DFT results

## monoclinic Al5GaN6 [C2/m]
PW91 results
calculated electronic band gap: 3.66 eV

## tetragonal PdGa5 [I4/mcm], Si_Ga defect (2-fold site), 1/20 substitution
PET-MAD-S 1.6 (machine-learned potential) results
substitution energy E_sub: 0.66 eV